Calculated properties

MgNbO3 (R3c)
functional: r2SCAN, from the optical spectrum
plasma frequency of the conduction electrons: 1.56 eV

NaCuSeF (P4/nmm)
functional: r2SCAN+rVV10, from the optical spectrum
plasma frequency of the conduction electrons: 2.96 eV

Ba5Bi6O18 (P321)
functional: r2SCAN, from the optical spectrum
plasma frequency of the conduction electrons: 3.62 eV

trigonal Li$_{2}$MgHf$_{6}$Zr$_{3}$N$_{12}$ (P$\bar{3}$m1)
functional: r2SCAN, from the optical spectrum
plasma frequency of the conduction electrons: 5.21 eV

rhombohedral Cu$_{14}$Zn$_{9}$Si$_{3}$ (R3m)
functional: r2SCAN, from the optical spectrum
plasma frequency of the conduction electrons: 4.23 eV

orthorhombic IrGe (Pnma)
functional: r2SCAN, from the optical spectrum
plasma frequency of the conduction electrons: 5.11 eV

rhombohedral Li$_{2}$Ca$_{6}$Sc$_{4}$O$_{11}$ (R$\bar{3}$m), wavelength: 555, thickness: 200
functional: PBEsol, from the optical spectrum
plasma frequency of the conduction electrons: 2.60 eV

hexagonal SrMg$_{2}$Cd$_{3}$ (P6/mmm)
functional: r2SCAN, from the optical spectrum
plasma frequency of the conduction electrons: 5.75 eV